Calculated properties

crystal, system, method, calculated E_gap [eV], measured
fcc titanium, "(001) surface, 6.2 Å thick film", r2SCAN, 0.0, "bulk Ti (P63/mmc): band gap 0 eV (a metal, no gap)"